First-principles data

Task: estimate the DFT-HSE06 result for BaCu2Se2 (space group I4/mmm).
Answer: ΔE_f -1.08 eV atom⁻¹